Simulation summary

[DFT-LDA] W2SeSTe2 (Pm, monoclinic) (remark: doubtful: it includes the strain energy of another functional's geometry): formation energy per atom = -0.36 eV/atom
[mBEEF] GeHfO3 (P2_1/m, monoclinic): formation energy per atom = -2.72 eV/atom
[PET-OMat-S (machine-learned potential)] Tl3Sr2BaS3Cl3 (Cm, monoclinic) (remark: doubtful: it includes the strain energy of another functional's geometry): formation energy per atom = -1.66 eV/atom
[HSE06 hybrid DFT] Ga2Li2Se3Te (C2, monoclinic): formation energy per atom = -0.96 eV/atom
[AM05+SOC] Cu3PTe4 (P-43m, cubic) (remark: doubtful: it includes the strain energy of another functional's geometry): formation energy per atom = 0.04 eV/atom
[TM] TlLiS2 (P-4m2, tetragonal): formation energy per atom = -0.68 eV/atom
[optB88-vdW] HgAgCuGeSe3Te (P1, triclinic) (remark: doubtful: it includes the strain energy of another functional's geometry): formation energy per atom = -0.15 eV/atom
[PET-OMat-S (machine-learned potential)] C16 Zr2Fe: formation energy per atom = -0.14 eV/atom
[HSE06 hybrid DFT] RuKO3 (P2_1/m, monoclinic) (remark: doubtful: it includes the strain energy of another functional's geometry): formation energy per atom = -1.16 eV/atom
[DFT (PBEsol)] Cu2GeSSe2 (Imm2, orthorhombic): formation energy per atom = -0.26 eV/atom
[DFT (PBEsol)] Cd2CaSb2 (P-3m1, trigonal): formation energy per atom = -0.45 eV/atom
[PET-OMAD-S (machine-learned potential)] Sn2Ge3 (C2/m, monoclinic): formation energy per atom = 0.04 eV/atom
[DFT (PBEsol)] zinc silicofluoride (ZnSiF6) (Fm-3m, cubic): formation energy per atom = -2.84 eV/atom
[optB86b-vdW] Au2LiSbS4 (I-4, tetragonal): formation energy per atom = -0.29 eV/atom
[DFT-LDA] CdCa2I6 (P-31m, trigonal): formation energy per atom = -1.62 eV/atom
[optB88-vdW] Al3Co4Ti (I4/mmm, tetragonal) (remark: doubtful: it includes the strain energy of another functional's geometry): formation energy per atom = -0.63 eV/atom
[r2SCAN meta-GGA] Zn3AgRh2 (P4/mmm, tetragonal): formation energy per atom = -0.35 eV/atom
[SevenNet-0 (machine-learned potential)] Ga3Zn (I4/mmm, tetragonal): formation energy per atom = 0.05 eV/atom
[r2SCAN+D4] HgPSeS2 (C2/m, monoclinic) (remark: doubtful: it includes the strain energy of another functional's geometry): formation energy per atom = -0.27 eV/atom
[r2SCAN meta-GGA] Mg4Cd2S3Se3 (P3m1, trigonal): formation energy per atom = -1.30 eV/atom
[HSE06 hybrid DFT] Zn2Ni2PtCoTi2 (C222, orthorhombic): formation energy per atom = -0.45 eV/atom
[GAM] IrRbSe2 (R-3m, rhombohedral): formation energy per atom = -0.37 eV/atom
[PET-OMAD-S (machine-learned potential)] Cd4STe3 (Amm2, orthorhombic): formation energy per atom = -0.41 eV/atom
[HSE06 hybrid DFT] Ti4PSb3 (Cmmm, orthorhombic): formation energy per atom = -0.63 eV/atom
[r2SCAN meta-GGA] In2CdAg3Pd3Pt3 (Cmm2, orthorhombic): formation energy per atom = -0.32 eV/atom
[HSE06 hybrid DFT] TaAu2 (I4/mmm): formation energy per atom = 0.06 eV/atom
[AM05] CuAg5 (Pmmm, orthorhombic) (remark: doubtful: it includes the strain energy of another functional's geometry): formation energy per atom = 0.06 eV/atom
[r2SCAN+D3(BJ)-ATM] In2Cu2SeSTe2 (C2, monoclinic): formation energy per atom = -0.45 eV/atom
[PET-OMat-S (machine-learned potential)] GaPtGe (F-43m, cubic): formation energy per atom = -0.47 eV/atom
[DFT-LDA] Au4In2SnBi3Sb2 (I-42m) (remark: doubtful: it includes the strain energy of another functional's geometry): formation energy per atom = -0.05 eV/atom
[DFT-LDA] Hg4MgSeTe4 (Imm2, orthorhombic) (remark: doubtful: it includes the strain energy of another functional's geometry): formation energy per atom = -0.30 eV/atom
[rVV10] calcium perrhenate (CaRe2O8) (P-3m1, trigonal): formation energy per atom = -2.19 eV/atom